Calculated properties

Calculations on Co2P [Pm] with r²SCAN yield an elastic constant C<sub>44</sub> of 119 GPa, an elastic constant C<sub>55</sub> of 84.6 GPa, an elastic constant C<sub>66</sub> of 127 GPa, an elastic constant C<sub>15</sub> of 9.2 GPa, an elastic constant C<sub>25</sub> of 4.4 GPa and an elastic constant C<sub>35</sub> of -8.9 GPa.

With r²SCAN, we obtain for TlBe<sub>2</sub>F<sub>5</sub> (thallium beryllium fluoride) [C2/c, monoclinic] an electron density-of-states effective mass of 0.75 mₑ, a conduction band effective density of states N<sub>c</sub> at 300 K of 1.6e+19 per cm³, a gap to the next-higher conduction band of 0.71 eV, a hole mass of 4.1 mₑ, a m*<sub>DOS</sub>,h of 11 mₑ and a VB effective density of states at 300 K of 9.6e+20 per cm³.

Calculations on the Ta-Al compound Ta<sub>5</sub>Al<sub>4</sub> [P6<sub>3</sub>/mcm, hexagonal] with r²SCAN yield an absorptive part of the interband relative permittivity at 3 eV of 17 and an absorptive part of the interband relative permittivity at 5 eV of 10.

With r²SCAN, we obtain for the W-Mo compound W<sub>4</sub>Mo [I4/m, tetragonal] a shear modulus of elasticity of 153 GPa, an E of 395 GPa, a Poisson coefficient of 0.29, a density of 17.4 g/cm3, an incompressibility K of 311 GPa and an elastic anisotropy index Aᵁ of 0.05.

Calculations on the Sr-Zn-In compound Sr<sub>2</sub>ZnIn<sub>2</sub> [Amm2, orthorhombic] with r²SCAN yield a mean Bader basin volume V<sub>Bader</sub> of Sr of 21.6 Å³, a mean Bader basin volume V<sub>Bader</sub> of Zn of 27.1 Å³ and a mean Bader basin volume V<sub>Bader</sub> of In of 39.7 Å³.

Calculations on the Ir-Pt-Zn compound IrPt<sub>3</sub>Zn<sub>4</sub> [P4/mmm, tetragonal] with r²SCAN yield an orbital-resolved DOS at E<sub>F</sub> for Ir 5d (eV⁻¹ per Ir atom) of 0.90, an orbital-resolved DOS at E<sub>F</sub> for Pt 5d (eV⁻¹ per Pt atom) of 0.18 and an orbital-resolved DOS at E<sub>F</sub> for Zn 3d (eV⁻¹ per Zn atom) of 0.013.

Calculations on CaAlSi<sub>2</sub> (calcium aluminum silicide) [P-3m1, trigonal] with r²SCAN yield an average Bader charge of Ca of 1.38 e, an average Bader charge of Al of 1.90 e and an average Bader charge of Si of -1.64 e.

With HSE, we obtain for NaCuZrSe2S [Cmcm] a theoretical direct gap E<sub>g</sub>^dir of 1.13 eV and a theoretical fundamental gap including spin–orbit effects of 1.03 eV.

Calculations on Y6Mg5Bi [Immm] with r²SCAN yield a N(E<sub>F</sub>) with SOC of 0.69 per eV per atom.

With r²SCAN+rVV10, we obtain for Ag2 Cl8 Na1 Rh1 [P1̄] a V/N of 22.9 Å³ per atom.

With r²SCAN, we obtain for Ac<sub>2</sub>Cu<sub>2</sub>O<sub>5</sub> (actinium copper oxide) [C2/m, monoclinic] a valence-band separation E<sub>v1</sub> − E<sub>v2</sub> within the VBM spin channel of 0.00 eV.

Calculations on Co2 Ga1 Pr1 [P2/m] with r²SCAN yield a Pr 5d electron count per atom (filled states) of 2.4, a band center ε_5d − E<sub>F</sub> of occupied Pr states of -1.83 eV, a Co 3d electron count per atom (filled states) of 7.8, a band center ε_3d − E<sub>F</sub> of occupied Co states of -1.97 eV, a Ga 4s electron count per atom (filled states) of 1.2 and a band center ε_4s − E<sub>F</sub> of occupied Ga states of -7.04 eV.